Simulation summary

compound; symmetry; theory; harmonic mean of the directional hole effective masses [m₀]
PbBeS2; P-6m2, hexagonal; vdW-DF-C09; 1.470